DFT results

Formula	Method	Remark	Result
YNi2(100) contact on Zr3GeO8(001)	r²SCAN+rVV10 with HSE06 band edges	this method failed a lab check: a barrier's change between two metals on one substrate	n-SBH 1.82 eV; p-SBH 3.90 eV
Cu2ZnGeTe4(100) with a Ga4GeO8(001) overlayer	r²SCAN+rVV10	-	work per unit area to separate the interface into two free surfaces 0.22 J m-2; minimum interfacial distance 2.93 angstrom; interface dipole Δ 0.29 eV
Ni3Sn4(100) contact on InPO4(001)	r²SCAN+rVV10 with HSE06 band edges	this method failed a lab check: a barrier's change between two metals on one substrate	n-SBH 2.54 eV; p-SBH 1.98 eV
SiC(110) [F-43m]/SrN2O6(110) heterostructure	r²SCAN+rVV10 with HSE06 band edges	-	valence band offset (SiC relative to SrN2O6) 3.81 eV; conduction band offset (SiC relative to SrN2O6) 0.26 eV